Simulation summary

- monoclinic ordered Hg0.125Zn0.875Se (Pm, no. 6): GGA-PBE Se–neighbour distance averaged over the 4 closest atoms 2.515 angstrom
- triclinic MgCd2ZnTeSe3 (P1, no. 1): GGA-PBEsol Se–neighbour distance averaged over the 4 closest atoms 2.581 angstrom
- monoclinic Li2GeSe3 (Cc, no. 9): GGA-PBE Se–neighbour distance averaged over the 4 closest atoms 2.525 angstrom
- orthorhombic Zn6SeSTe4 (C222, no. 21): GGA-PBE Se–neighbour distance averaged over the 4 closest atoms 2.545 angstrom